* Ni4Zn2AlGe (R-3m), (11-20) surface, no spin: DFT-r2SCAN vacuum work function 4.8 eV